Computed values

## H3PO4-facilitated water attack on cluster-modeled SiGe (SiH2(GeH3)-OH) with Si-O bond rupture in an aqueous medium, 3 additional explicit water molecules, 1 M etchant, associative mechanism
ωB97M-V/SMD//B3LYP-D4 results
remark: this method missed its lab check
Gibbs free energy of activation ΔG‡ at 25 °C for the greatest climb from the reactants or any previously reached minimum: 59.1 kJ/mol
log10 of the Eyring rate constant per bond (s⁻¹) at 25 °C and 1 M etchant: 2.4
base-10 logarithm of the second-order rate constant per bond in L/(mol·s) from the Eyring equation at 25 °C and infinite dilution: 2.4

## the aqueous oxidation of the Ge-Si bond of GeH2(SiH3)-SiH3 (a cluster model of SiGe) by HO2⁻, 4 further explicit waters, etchant at 1 mol/L, an alternative to the lowest path found, multistep oxidation
LC-ωPBE-D3(BJ)/SMD//B3LYP-D4 results
remark: this method missed its lab check; ωB97M-V's barriers for Ge and SiGe are far above those from measured etch rates
Gibbs free energy of activation ΔG‡ at 25 °C for the greatest climb from the reactants or any previously reached minimum: 78.4 kJ/mol

## H3O⁺-mediated In–As bond hydrolysis in In(OH)2(H2O)–AsH2 (InAs cluster model) in aqueous solution, hydrolytic pathway, 1 M etchant, 4 added explicit waters
r2SCAN-D4/SMD//B3LYP-D4 results
remark: this method missed its lab check; the metal has fewer neighbors than in many solids, so may react far more easily than its film; the metal may hold too few waters; ωB97M-V's barriers on metals are below measured ones
Gibbs free energy of activation ΔG‡ at 25 °C for the greatest climb from the reactants or any previously reached minimum: 82.8 kJ/mol
log10 of the Eyring rate constant per bond (s⁻¹) at 25 °C and 1 M etchant: -1.7

## wet-chemical scission of the tin silicate model compound Sn(OH)3–OSi(OH)3 at its Sn–O linkage by HF combined with H3O⁺ in aqueous medium, with 3 extra waters treated explicitly, 1 mol L⁻¹ preassembled etchant, metal first coordinates the incoming group
LC-ωPBE-D3(BJ)/SMD//B3LYP-D4 results
remark: this method missed its lab check; the metal has fewer neighbors than in many solids, so may react far more easily than its film; the metal may hold too few waters; ωB97M-V's barriers on metals are below measured ones; forms with a further bridge, which can be much lower, were left out
Gibbs free energy of activation ΔG‡ at 25 °C for the greatest climb from the reactants or any previously reached minimum: 69.9 kJ/mol

## aqueous oxidation of the Si-Sb bond of Si(OH)3-SbH2 (a cluster model of antimony-doped silicon) by peracetic acid, microsolvated by 3 additional waters, 1 mol/L etchant, concerted oxidation
PBE0-D3(BJ)/SMD//B3LYP-D4 results
remark: this method missed its lab check
Gibbs free energy of activation ΔG‡ at 25 °C for the greatest climb from the reactants or any previously reached minimum: 71.1 kJ/mol
log10 of the Eyring rate constant per bond (s⁻¹) at 25 °C and 1 M etchant: 0.3

## oxidation by H2O2 in water of the Si-C bond of Si(OH)F2-CH2SiH3, a molecular model of SiC or SiCO, stepwise oxidation mechanism, 3 additional explicit waters, etchant concentration 1 mol/L
ωB97M-V/SMD//B3LYP-D4 results
remark: this method missed its lab check; probably too high, as this functional overestimates saddles with a long O-O bond
Gibbs free energy of activation ΔG‡ at 25 °C for the greatest climb from the reactants or any previously reached minimum: 135.3 kJ/mol
log10 of the Eyring rate constant per bond (s⁻¹) at 25 °C and 1 M etchant: -10.9
base-10 logarithm of the second-order rate constant per bond in L/(mol·s) from the Eyring equation at 25 °C and infinite dilution: -10.9

## wet-etch step cleaving the Ge-H bond of GeH2(SiH3)-H (SiGe cluster model) with OH⁻ and N(CH3)4⁺ in water, associative mechanism, not the lowest pathway located, 3 additional explicit waters, preformed etchant complex at 1 mol/L
ωB97M-V/C-PCM//B3LYP-D4 results
remark: this method missed its lab check; ωB97M-V's barriers for Ge and SiGe are far above those from measured etch rates
Gibbs free energy of activation ΔG‡ at 25 °C for the greatest climb from the reactants or any previously reached minimum: 124.5 kJ/mol

## Si–N bond cleavage by aqueous HF2⁻ in the silicon nitride cluster model Si(NH2)3-NH2, etchant at 1 mol/L, no additional explicit waters, associative path
PBE0-D3(BJ)/SMD//B3LYP-D4 results
remark: this method missed its lab check; with so few waters the barrier may be far off; ωB97M-V's Si-N barriers are far below those from measured etch rates
Gibbs free energy of activation ΔG‡ at 25 °C for the greatest climb from the reactants or any previously reached minimum: 72.7 kJ/mol
log10 of the Eyring rate constant per bond (s⁻¹) at 25 °C and 1 M etchant: 0.1

## reaction of neutral HF with Si(OH)3-CH2F in water that breaks the Si-C bond (cluster model of an as-made or post-plasma low-k film), 3 additional explicit water molecules, 1 M etchant, associative mechanism
LC-ωPBE-D3(BJ)/SMD//B3LYP-D4 results
remark: this method missed its lab check
Gibbs free energy of activation ΔG‡ at 25 °C for the greatest climb from the reactants or any previously reached minimum: 156.9 kJ/mol
log10 of the Eyring rate constant per bond (s⁻¹) at 25 °C and 1 M etchant: -14.7

## the aqueous cleavage of the Si-Ge bond of Si(GeH3)2(OH)-GeH3 (a cluster model of SiGe) by water (helped by NH3), 3 further explicit waters, etchant at 1 mol/L, an alternative to the lowest path found, associative path
LC-ωPBE-D3(BJ)/SMD//B3LYP-D4 results
remark: this method missed its lab check; ωB97M-V's barriers for Ge and SiGe are far above those from measured etch rates
Gibbs free energy of activation ΔG‡ at 25 °C for the greatest climb from the reactants or any previously reached minimum: 59.8 kJ/mol

## splitting of Si(OH)2F-OH at its Si-O bond by H2F3⁻ dissolved in water, 3 additional explicit water molecules, 1 M etchant, associative mechanism
r2SCAN-D4/SMD//B3LYP-D4 results
remark: this method missed its lab check
Gibbs free energy of activation ΔG‡ at 25 °C for the greatest climb from the reactants or any previously reached minimum: 35.2 kJ/mol
log10 of the Eyring rate constant per bond (s⁻¹) at 25 °C and 1 M etchant: 6.6

## aqueous Ga-P scission with H3PO4 as the etching species (Ga(OH)2(H2O)-PH2 cluster for GaP), with 2 extra explicit water molecules and 1 M etchant, route where the new group first attaches to the metal
LC-ωPBE-D3(BJ)/SMD//B3LYP-D4 results
remark: this method missed its lab check; the metal has fewer neighbors than in many solids, so may react far more easily than its film; the metal may hold too few waters; ωB97M-V's barriers on metals are below measured ones
Gibbs free energy of activation ΔG‡ at 25 °C for the greatest climb from the reactants or any previously reached minimum: 51.6 kJ/mol
log10 of the Eyring rate constant per bond (s⁻¹) at 25 °C and 1 M etchant: 3.7

## H3O⁺-mediated Si–O bond hydrolysis in Si(OSiH3)(OH)2–OSiH3 (SiO2 cluster model) in aqueous solution, etchant at 1 mol/L, no additional explicit waters, associative path
LC-ωPBE-D3(BJ)/SMD//B3LYP-D4 results
remark: this method missed its lab check; with so few waters the barrier may be far off
Gibbs free energy of activation ΔG‡ at 25 °C for the greatest climb from the reactants or any previously reached minimum: 80.5 kJ/mol
log10 of the Eyring rate constant per bond (s⁻¹) at 25 °C and 1 M etchant: -1.3

## aqueous cleavage of the Ge-Si bond of Ge(OH)-Si at a corner of a ten-atom cage cut from silicon and capped with H, as on a (111) face, with Si elsewhere (a cluster model of SiGe) by HF, 1 M etchant, +3 explicit H2O, direct reaction, no adduct formed
PBE0-D3(BJ)/SMD//B3LYP-D4 results
remark: this method missed its lab check; ωB97M-V's barriers for Ge and SiGe are far above those from measured etch rates
Gibbs free energy of activation ΔG‡ at 25 °C for the greatest climb from the reactants or any previously reached minimum: 154.3 kJ/mol
log10 of the Eyring rate constant per bond (s⁻¹) at 25 °C and 1 M etchant: -14.2

## aqueous H2O2–F⁻ oxidation of the Si–Si bond of Si(SiH3)3–SiH3 as a molecular model of silicon, alternative pathway (not the lowest found), stepwise oxidation, +3 explicit H2O, 1 M etchant preassociated
ωB97M-V/SMD//B3LYP-D4 results
remark: this method missed its lab check
Gibbs free energy of activation ΔG‡ at 25 °C for the greatest climb from the reactants or any previously reached minimum: 97.8 kJ/mol

## neutral Mo–O bond hydrolysis in MoO2(OH)–OMoO2OH (MoO3 cluster model) in water, hydrolytic cleavage in neat water with 4 additional explicit waters
ωB97M-V/SMD//B3LYP-D4 results
remark: this method missed its lab check; the metal has fewer neighbors than in many solids, so may react far more easily than its film; the metal may hold too few waters; ωB97M-V's barriers on metals are below measured ones; forms with a further bridge, which can be much lower, were left out
Gibbs free energy of activation ΔG‡ at 25 °C for the greatest climb from the reactants or any previously reached minimum: 29.7 kJ/mol
per-bond log10 TST rate (rate in s⁻¹) in water alone at T = 25 °C: 7.6